First-principles data

With r²SCAN+U, we obtain for TiVO4 in Cmmm, orthorhombic a magnetization M of 0.00 Bohr magnetons per atom.

Calculations on MgTlBi in P-62m, hexagonal with r²SCAN+rVV10 yield a magnetization M of 0.00 Bohr magnetons per atom.

Calculations on EuIr2P2 in P4/nmm, tetragonal with DFT (r2SCAN) yield a magnetization M of 0.00 Bohr magnetons per atom.

Calculations on Ba2MoO4 in I4/mmm with DFT (r2SCAN) yield a magnetization M of 0.00 Bohr magnetons per atom.

With DFT (r2SCAN), we obtain for NaCuMn3Se4 in Pmn2_1, orthorhombic a magnetization M of 0.00 Bohr magnetons per atom.

With DFT-PBE, we obtain for Hf2Au in I4/mmm, tetragonal a magnetization M of 0.00 Bohr magnetons per atom.

With DFT (r2SCAN), we obtain for NaHf2AsS3 in P-1, triclinic a magnetization M of 0.00 Bohr magnetons per atom.

With rev-vdW-DF2, we obtain for PdPtI4 in P21 a magnetization M of 0.00 Bohr magnetons per atom.